Computed values

amorphous InGaZnO4 of low density (4.75 g/cm³), Zn atom (neighbours O at 1.96, 2.00, 2.01 and 2.02 Å; nearest metal Zn at 2.87 Å; 3.45 Å from the defect) at an O vacancy holding one H (charge 0; as H on metal; the missing O was bonded to 2 In and 1 Zn; nearest metals In at 2.1 Å, Zn at 2.5 Å, In at 2.5 Å, Zn at 2.6 Å and Zn at 3.7 Å) | r2SCAN (remark: not checked against measurements; a learned potential made the glass; the isotropic part lacks core polarization; this form is never the stable one in HSE06) | contact hyperfine coupling to the Zn-67 nucleus: 10.5 MHz | smallest-magnitude principal component of the zinc-67 hyperfine interaction: 9.8 MHz | ⁶⁷Zn hyperfine principal value (intermediate in magnitude): 10.0 MHz | ⁶⁷Zn hyperfine tensor eigenvalue of greatest magnitude: 11.8 MHz
a-GaZnO (Ga:Zn = 2:1), Zn atom (neighbours O at 1.96, 1.98, 1.98, 2.02 and 2.36 Å; nearest metal Ga at 3.07 Å; 2.06 Å from the defect) at an O vacancy with one H 3.6 Å away (charge 0; as H on metal; the missing O was bonded to 2 Ga and 1 Zn; the metals nearest to the vacant site are Ga at 1.6 Å, Ga at 1.8 Å, Zn at 2.1 Å, Ga at 3.2 Å and Ga at 3.3 Å) | r2SCAN (remark: not checked against measurements; a learned potential made the glass; the isotropic part lacks core polarization; this form is never the stable one in HSE06) | contact hyperfine coupling to the Zn-67 nucleus: -5.1 MHz | smallest-magnitude principal component of the zinc-67 hyperfine interaction: -4.7 MHz | ⁶⁷Zn hyperfine principal value (intermediate in magnitude): -5.2 MHz | ⁶⁷Zn hyperfine tensor eigenvalue of greatest magnitude: -5.4 MHz
amorphous In-Ga-Zn oxide (In:Ga:Zn = 1:2:1), Zn atom (neighbours O at 2.05, 2.05, 2.06 and 2.37 Å; H at 1.68 Å; nearest metal Ga at 2.92 Å; 1.68 Å from the defect) at an O vacancy holding one H (charge 0; as H on metal; the missing O was bonded to 1 In, 1 Ga and 1 Zn; nearest metals Ga at 1.8 Å, Zn at 2.2 Å, In at 2.5 Å, Zn at 3.2 Å and Ga at 3.2 Å) | r2SCAN (remark: not checked against measurements; a learned potential made the glass; the isotropic part lacks core polarization; this form is never the stable one in HSE06) | contact hyperfine coupling to the Zn-67 nucleus: 45.3 MHz | smallest-magnitude principal component of the zinc-67 hyperfine interaction: 43.6 MHz | ⁶⁷Zn hyperfine principal value (intermediate in magnitude): 43.7 MHz | ⁶⁷Zn hyperfine tensor eigenvalue of greatest magnitude: 48.5 MHz
a-GaZnO (Ga:Zn = 1:5), Zn atom (neighbours O at 1.94, 1.95 and 1.97 Å; H at 1.79 Å; nearest metal Zn at 3.04 Å; 1.79 Å from the defect) at an O vacancy holding one H (charge 0; as H on metal; the missing O was bonded to 1 Ga and 3 Zn; nearest metals Zn at 1.6 Å, Ga at 1.9 Å, Zn at 2.3 Å, Zn at 2.3 Å and Ga at 3.2 Å) | HSE06 on r²SCAN geometries (remark: not checked against measurements; a learned potential made the glass; it may ionize in a larger cell; the isotropic part lacks core polarization; this form is never the stable one in HSE06) | contact hyperfine coupling to the Zn-67 nucleus: 33.2 MHz | smallest-magnitude principal component of the zinc-67 hyperfine interaction: 29.1 MHz | ⁶⁷Zn hyperfine principal value (intermediate in magnitude): 30.6 MHz | ⁶⁷Zn hyperfine tensor eigenvalue of greatest magnitude: 40.0 MHz